intermetallic ZrAgZn2 [P4/mmm], Na(Zr), 1-in-8 replacement
functional: DFT-r2SCAN
substitution energy: 1.5 eV

Ta4AuC2As [P-6m2], Sb(As), 1-in-4 replacement
functional: rev-vdW-DF2
remark: doubtful: it includes the strain energy of another functional's geometry
substitution energy: 1.6 eV

full-Heusler MnCo2Si, Na(Si), 1-in-8 replacement
functional: PET-OMat-S (machine-learned potential)
substitution energy: 4.1 eV

SnGe4 (tin germanide) [I4_1/a], In(Sn), 1-in-6 replacement
functional: OFR2
remark: doubtful: it includes the strain energy of another functional's geometry
substitution energy: 0.3 eV

Sc3Ru2Ni [P4/mmm], Mn substituting for Ni, 1 in 4
functional: DFT-r2SCAN
substitution energy: 0.8 eV

Hf2ZrNbS8 (hafnium zirconium niobium sulfide) [P3m1], Br(S) (site 1 of 8), 1-in-32 replacement
functional: TM
remark: doubtful: it includes the strain energy of another functional's geometry
substitution energy: 0.3 eV

Zr3VTe8 (zirconium vanadium telluride) [R-3m], As(Te) (next to 1 V and 2 Zr), 1-in-16 replacement
functional: r2SCAN+D3(BJ)
remark: doubtful: it includes the strain energy of another functional's geometry
substitution energy: 1.0 eV

beta-molybdenum diboride [R-3m], Ru(Mo), 1-in-8 replacement
functional: DFT (LDA)
remark: doubtful: it includes the strain energy of another functional's geometry
substitution energy: 1.2 eV

scheelite lanthanum niobate, Re(Nb), 1-in-8 replacement
functional: r2SCAN+rVV10
substitution energy: 5.7 eV

Hf3CrAl2C2 (hafnium chromium aluminum carbide) [P3m1], B(C) (next to 3 Cr and 3 Hf), 1-in-8 replacement
functional: DFT-PBEsol
substitution energy: 0.5 eV

CaPdCuZn [R3m], Sr substituting for Ca, 1 in 8
functional: r2SCAN+SOC
remark: doubtful: it includes the strain energy of another functional's geometry
substitution energy: 0.1 eV

monoclinic barium bismuthate [C2/m], Ti(Bi) (site 2 of 2), 1-in-6 replacement
functional: DFT-HSE06
remark: doubtful: it includes the strain energy of another functional's geometry
substitution energy: -6.1 eV

Sr2Ag4GaSn3 [C222], Na substituting for Sr, 1 in 6
functional: r2SCAN+SOC
remark: doubtful: it includes the strain energy of another functional's geometry
substitution energy: 1.8 eV

stannite CZTS, Rh(Sn), 1-in-5 replacement
functional: DFT-r2SCAN
substitution energy: 1.3 eV

Ca2SnO4 [Pbam], P substituting for O (4-fold site), 1 in 16
functional: DFT-r2SCAN
substitution energy: 6.3 eV

delafossite silver indium oxide [R-3m], Sc(Ag), 1-in-7 replacement
functional: PET-OMat-S (machine-learned potential)
substitution energy: -2.5 eV